Computed values

formula  space group  method  result
AgNa2As  Cmcm  r2SCAN+rVV10  density ρ 4.26 g/cm³; decomposition energy (negative if stable) -50 meV atom⁻¹; energy of cohesion 2.57 eV/atom
Hg3S2  C2/m  HSE06  theoretical bandgap 2.27 eV